r2SCAN run on glassy InGaZnO4, O atom (bonded to 1 In, 1 Ga and 1 Zn; 3.82 Å from the defect) at an O vacancy holding one H (charge -1; as H on metal; the missing O was bonded to 3 In and 1 Zn; nearest metals In at 2.1 Å, In at 2.1 Å, In at 2.4 Å, Zn at 2.4 Å and Zn at 3.0 Å) (remark: not checked against measurements; a learned potential made the glass; it may ionize in a larger cell; metals trap two of the electrons, and in HSE06 such forms are almost never as stable as charge +1; without the cell's charged background, about 0.2 eV higher per unit of positive charge; with the core hole its sign may differ) finished: initial-state ΔBE(O 1s) vs. the O mean in the defect-free film = -0.63 eV, initial-state O 1s core-level binding energy shift relative to the same atom in the defect-free structure = -0.24 eV
HSE06 on r2SCAN geometries run on amorphous ternary oxide containing indium and gallium in a mole ratio of 1 to 1, O atom (bonded to 3 Ga; 3.69 Å from the defect) at interstitial H (charge -1; as H on metal; nearest metals Ga at 1.7 Å, Ga at 2.0 Å, In at 3.1 Å, In at 3.1 Å and In at 3.3 Å) (remark: such values missed their lab check; a learned potential made the glass; usually not the lowest form at this charge) finished: nuclear quadrupole coupling constant C_Q of ¹⁷O = 5.21 MHz
PBE0-D3(BJ)//ωB97X-D3(BJ) run on gas-phase dissociative electron attachment e⁻ + Rh(iPr-amd)(C2H4) → Rh(iPr-amd)⁻ + C2H4, iPr-amd: N,N'-diisopropylacetamidinato (remark: not checked against measurements; a ground state's spin is unsure) finished: thermochemical threshold at 0 K = 1.56 eV
ωB97X-D3(BJ) run on gas-phase insertion Co(tmeda)Cl2 + SiF2 → Co(SiClF2)(tmeda)Cl, tmeda: tetramethylethylenediamine finished: r_Co–Cl (broken bond, product geometry) = 3.72 Å, Mayer bond order of the broken Co-Cl bond in the product = 0.03, d(Co–Si) of the new bond in the product = 2.39 Å, Co–Si Mayer bond order in the product (new bond) = 0.92, d(Si–Cl) of the new bond in the product = 2.12 Å, Si–Cl Mayer bond order in the product (new bond) = 0.98
LAK on r2SCAN geometries run on glassy In2O3, In atom (with a share of the trapped electrons; neighbours O at 2.12, 2.19, 2.26, 2.36 and 2.52 Å; nearest metal In at 3.26 Å; 2.86 Å from the defect) at interstitial H (charge -1; as a hydroxyl; nearest metals In at 2.5 Å, In at 2.7 Å, In at 2.9 Å, In at 2.9 Å and In at 3.1 Å) (remark: such values missed their lab check, which had only other elements; a learned potential made the glass; the structure isn't a minimum in HSE06; it may ionize in a larger cell; metals trap two of the electrons, and in HSE06 such forms are almost never as stable as charge +1) finished: ¹¹⁵In quadrupole coupling C_Q (eQV_zz/h) = -203 MHz, asymmetry ηQ of the quadrupole coupling tensor = 0.17
r2SCAN run on amorphous ternary oxide containing indium and gallium in a mole ratio of 3 to 1, O atom (bonded to 3 In; 3.17 Å from the defect) at an O vacancy holding one H (charge +1; as H on metal; the missing O was bonded to 3 In and 1 Ga; nearest metals In at 2.0 Å, In at 2.1 Å, Ga at 2.1 Å, In at 2.7 Å and Ga at 3.7 Å) (remark: not checked against measurements; a learned potential made the glass; without the cell's charged background, about 0.2 eV higher per unit of positive charge; with the core hole its sign may differ) finished: initial-state ΔBE(O 1s) vs. the O mean in the defect-free film = -0.20 eV, initial-state O 1s core-level binding energy shift relative to the same atom in the defect-free structure = 0.08 eV
HSE06 run on 2H-aluminum nitride, Pt_{Al} center, charge -2, spin 1/2, about C1 symmetry, nucleus: N with 3 Al at 1.81 to 1.85 Å and 1 Pt at 2.17 Å, 2.17 Å from the atom with the most spin finished: ¹⁴N isotropic hyperfine coupling constant = 12.8 MHz, ¹⁴N anisotropic hyperfine constant b (A∥ = a + 2b) = 5.09 MHz, ¹⁴N nuclear quadrupole coupling constant = 2.00 MHz, asymmetry of the EFG tensor = 0.05, net spin within the atom's Voronoi cell = 0.097 electrons, l = 0 projected spin population in the atom's PAW sphere = 0.005 electrons
r2SCAN run on alpha-gallium(III) nitride, Rh_{i} center, in the q = +3 charge state finished: ⟨q_Bader⟩ over 6 N atoms at 2.2 Å from the defect centre = -1.51 e, ⟨q_Bader⟩ over 3 Ga atoms at 2.3 Å from the defect centre = 1.58 e, ⟨q_Bader⟩ over 2 Ga atoms at 2.7 Å from the defect centre = 1.61 e, q_Bader(Ga) for one atom 2.8 Å from the defect center = 1.62 e, ⟨q_Bader⟩ over 3 Ga atoms at 3.8 Å from the defect centre = 1.62 e